Calculated properties

* iron germanide Fe5Ge [#164], spins ferromagnetic: r²SCAN magnetic moment 2.16 μB per atom